First-principles data

Task: estimate the HSE06 result for BaAg2Al in R-3m.
Answer: DOS within ~0.2 eV of EF 0.475 states/eV per atom and avg. Fermi velocity vF 6.634 10⁵ m/s